HfTiSi2 [No. 11], +1% axial strain in the [010] direction
functional: DFT-LDA
longest distance from Hf to its first shell of neighbours: 2.788 Å
mean transverse strain: -0.288 %

HfNbTi2Si4 [No. 47]
functional: GGA-PBEsol
longest distance from Hf to its first shell of neighbours: 2.965 Å

HfTiN [Pmn21], -1.2% biaxial strain in the (010) plane
functional: GGA-PBEsol
longest distance from Hf to its first shell of neighbours: 2.210 Å
strain normal to the (010) plane: 1.302 %

monoclinic HfO2 [P21/c], -1% biaxial strain in the (001) plane
functional: GGA-PBE
longest distance from Hf to its first shell of neighbours: 2.269 Å
strain normal to the (001) plane: 0.929 %

HfZrTi2Si4 [Pm], +1.5% uniaxial strain along [001]
functional: GGA-PBE
longest distance from Hf to its first shell of neighbours: 2.858 Å
mean transverse strain: -0.421 %

HfTiFe2H2 [No. 38]
functional: GGA-PBE
longest distance from Hf to its first shell of neighbours: 2.365 Å

Ti3Hf2C2N3 [No. 44]
functional: r²SCAN
longest distance from Hf to its first shell of neighbours: 2.313 Å

Cu2CdHfO4 [No. 12], biaxial ε_∥ = +1%, (001) plane
functional: GGA-PBE
longest distance from Hf to its first shell of neighbours: 2.136 Å
strain normal to the (001) plane: -1.262 %

WHfSi2O8 [No. 44], biaxial ε_∥ = +1%, (001) plane
functional: r²SCAN
longest distance from Hf to its first shell of neighbours: 2.185 Å
strain normal to the (001) plane: -0.530 %

HfNiGe2 [No. 31], +1.2% axial strain in the [001] direction
functional: GGA-PBEsol
longest distance from Hf to its first shell of neighbours: 3.113 Å
mean transverse strain: -0.302 %

Hf2ZrTiO8 [Cmm2], -3% uniaxial strain along [100]
functional: GGA-PBE
longest distance from Hf to its first shell of neighbours: 2.136 Å
mean transverse strain: 0.511 %

HZO [No. 7], P = 10 GPa
functional: GGA-PBEsol
remark: doubtful
longest distance from Hf to its first shell of neighbours: 2.171 Å

CaHf2O5 [Cmcm], +0.75% biaxial strain in the (001) plane
functional: r²SCAN
longest distance from Hf to its first shell of neighbours: 2.297 Å
strain normal to the (001) plane: -0.594 %

Hf5NbC6 [No. 12], biaxial ε_∥ = +1.2%, (001) plane
functional: r²SCAN
longest distance from Hf to its first shell of neighbours: 2.344 Å
strain normal to the (001) plane: -0.577 %

Hf2Ti3N5 [No. 71], biaxial ε_∥ = +1.5%, (010) plane
functional: GGA-PBEsol
longest distance from Hf to its first shell of neighbours: 2.269 Å
strain normal to the (010) plane: -0.517 %

HfTiSe4 [No. 65], +3% axial strain in the [100] direction
functional: r²SCAN
longest distance from Hf to its first shell of neighbours: 2.801 Å
mean transverse strain: -0.434 %

HfTi7Si7Ge [No. 6], P = 4.5 GPa
functional: r²SCAN
longest distance from Hf to its first shell of neighbours: 2.814 Å
change in volume: -2.758 %

HfZrTi2O8 [No. 21], -3% axial strain in the [010] direction
functional: r²SCAN
longest distance from Hf to its first shell of neighbours: 2.120 Å
mean transverse strain: 0.910 %

HfTa2Nb2C5 [No. 44]
functional: GGA-PBE
longest distance from Hf to its first shell of neighbours: 2.287 Å

HfZr5N6 [No. 12], biaxial ε_∥ = -0.75%, (010) plane
functional: r²SCAN
longest distance from Hf to its first shell of neighbours: 2.247 Å
strain normal to the (010) plane: 0.554 %

HfGeTe4 [No. 36]
functional: PBE+D3(BJ)
longest distance from Hf to its first shell of neighbours: 3.010 Å

hafnium titanate [No. 4], biaxial ε_∥ = -0.8%, (001) plane
functional: GGA-PBEsol
longest distance from Hf to its first shell of neighbours: 2.212 Å
strain normal to the (001) plane: 0.686 %

RbScHf2O6 [Amm2], at 5 GPa
functional: r²SCAN
longest distance from Hf to its first shell of neighbours: 2.136 Å
change in volume: -3.095 %

SnHfS3 [Pnma]
functional: GGA-PBEsol
longest distance from Hf to its first shell of neighbours: 2.562 Å